Simulation summary

With DFT-HSE06, we obtain for the (010) surface plane of Ga3NPAs (Imm2) (7.4 Å film) an ionization potential (IP) of 5.05 eV.
With DFT-HSE06, we obtain for the (100) surface plane of ordered Hg0.8Zn0.2S (I-4m2) (6.1 Å film) an ionization potential (IP) of 6.05 eV.
Calculations on the (10-10) surface plane of LiTl2TiCl6 (P-3m1) (11.9 Å film) with DFT-HSE06 yield an ionization potential (IP) of 5.87 eV.
Calculations on a sheet of VOBr2 (Immm) (2 layers) with r2SCAN+rVV10 yield an ionization potential (IP) of 6.64 eV.
Calculations on the (100) surface plane of Na2MgSnSe4 (I-4) (10.3 Å film) with DFT-HSE06 yield an ionization potential (IP) of 6.49 eV.
With DFT-HSE06, we obtain for the (110) surface plane of ordered In0.5Ga0.5Sb (Pmc2_1) (7.7 Å film) an ionization potential (IP) of 4.94 eV.
With DFT-HSE06, we obtain for the (001) surface plane of CaMgGe (Pnma) (4.1 Å film) an ionization potential (IP) of 2.79 eV.
Calculations on the (100) surface of Ga2AlSb3 (Cmc21) (6.5 Å film) with TASK yield an ionization potential (IP) of 5.23 eV.
Calculations on the (010) surface plane of ordered Cd0.5Zn0.5S0.5Se0.5 (Pm) (6.0 Å film) with DFT-r2SCAN yield an ionization potential (IP) of 6.19 eV.
With DFT-r2SCAN, we obtain for the (100) surface plane of Cs2MgSnTe4 (I-42m) (9.0 Å film) an ionization potential (IP) of 5.58 eV.
Calculations on the (100) surface of Ga3Al2As5 (I-4m2) (8.0 Å film) with DFT-r2SCAN yield an ionization potential (IP) of 5.38 eV.
Calculations on a sheet of TiCl2 (Fmm2) (4 layers) with rev-vdW-DF2 yield an ionization potential (IP) of 4.45 eV.
Calculations on the (11-20) surface of Mg3N2 (R-3c) (8.1 Å film) with BEEF-vdW yield an ionization potential (IP) of 3.19 eV.
Calculations on the (100) surface plane of Al3PAs2 (I-4m2) (4.0 Å film) with BLYP yield an ionization potential (IP) of 5.25 eV.
Calculations on the (11-20) surface plane of ordered AlP0.25As0.75 (P3m1) (4.0 Å film) with DFT-PBEsol yield an ionization potential (IP) of 5.81 eV.
With DFT (LDA), we obtain for the (010) surface plane of CaSn2Te3 (Immm) (9.4 Å film) an ionization potential (IP) of 4.42 eV.
With r2SCAN+rVV10+SOC, we obtain for the (001) surface plane of Rb2PdH2 (I4/mmm) (19.0 Å film) an ionization potential (IP) of 1.87 eV.
With MGGAC, we obtain for the (001) surface plane of beryllium diphosphide (P4_12_12) (12.7 Å film) an ionization potential (IP) of 5.92 eV.
With DFT-PBEsol, we obtain for the (110) surface plane of Sb6S2Te7 (C2/m) (8.2 Å film) an ionization potential (IP) of 4.65 eV.
Calculations on the (100) surface plane of Cs4RuO4 (I4/m) (12.8 Å film) with DFT-r2SCAN (remark: not the ground state) yield an ionization potential (IP) of 1.58 eV.
With DFT-PBEsol, we obtain for Se at the I position (SeI) in a sheet of strontium hydride iodide (1 in 8) an ionization potential (IP) of 6.05 eV.
With BEEF-vdW, we obtain for the (11-20) surface plane of NaCuBrI (P3m1) (4.3 Å film) an ionization potential (IP) of 5.15 eV.
Calculations on an atomically thin sheet of stannous monofluorophosphate (P2_1/c) (1 layer) with rVV10 yield an ionization potential (IP) of 6.95 eV.
Calculations on the (11-20) surface plane of B3P2As (P3m1) (9.8 Å film) with SCAN+rVV10 yield an ionization potential (IP) of 5.66 eV.